DFT results

When Ba6Pt2IBr3 (C2/m) is calculated with r2SCAN+rVV10, the electrons per atom (filled shells, Br 4p) is 5.8 and the band centre from the Fermi level (filled shells, Br 4p) is -5.77 eV.

When RbGdMnS3 (#63) is calculated with r2SCAN+rVV10, the electrons per atom (filled shells, Rb 4p) is 6.0, the band centre from the valence band top (filled shells, Rb 4p) is -10.46 eV, the electrons per atom (filled shells, Gd 5d) is 1.9, the electrons per atom (filled shells, Gd 4f) is 7.1, the band centre from the valence band top (filled shells, Gd 4f) is -4.32 eV and the electrons per atom (filled shells, Mn 3d) is 5.4.